First-principles data

CaAl2N8H16 (Pc) | HSE | calculated least direct gap 4.79 eV | calculated band gap with spin-orbit coupling 4.79 eV
ZrZnMgO4 (Imma) | HSE | calculated least direct gap 4.91 eV | calculated band gap with spin-orbit coupling 4.91 eV
TlHoTe2 (R-3m) | HSE (remark: 4f levels left out) | calculated least direct gap 1.97 eV | calculated band gap with spin-orbit coupling 0.83 eV | calculated least direct gap with spin-orbit coupling 1.76 eV
C6H9FO4 (P212121) | HSE | calculated least direct gap 5.98 eV | calculated band gap with spin-orbit coupling 5.98 eV
Bi2TeSI2 (Pm) | HSE | calculated least direct gap 2.14 eV | calculated band gap with spin-orbit coupling 0.87 eV | calculated least direct gap with spin-orbit coupling 1.03 eV
TlSc3B4O12 (R32) | HSE | calculated least direct gap 2.82 eV | calculated band gap with spin-orbit coupling 2.83 eV | calculated least direct gap with spin-orbit coupling 2.83 eV
CrMg5Se6 (C2/m) | r²SCAN | calculated least direct gap 0.45 eV
ScMnCl6 (C2) | r²SCAN+U+rVV10 | calculated least direct gap 0.55 eV
LiAgOsBr6 (P-31c) | HSE | calculated least direct gap 1.20 eV
C20H19NO4S (P1) | HSE | calculated least direct gap 3.38 eV | calculated band gap with spin-orbit coupling 3.36 eV
Fe5CrP6O24 (R3) | r²SCAN+U | calculated least direct gap 1.33 eV
C15H13Cl3N3NdO (P-1) | HSE (remark: 4f levels left out) | calculated least direct gap 3.55 eV
Rb2S5 (P212121) | HSE | calculated least direct gap 2.80 eV | calculated band gap with spin-orbit coupling 2.73 eV
IrSrIO6 (P312) | r²SCAN | calculated least direct gap 1.61 eV | calculated band gap with spin-orbit coupling 1.09 eV
orthorhombic perovskite LuCeO3 | HSE | calculated least direct gap 4.07 eV
Sn4GeTe4Se (R3m) | HSE | calculated least direct gap 0.45 eV | calculated band gap with spin-orbit coupling 0.17 eV | calculated least direct gap with spin-orbit coupling 0.30 eV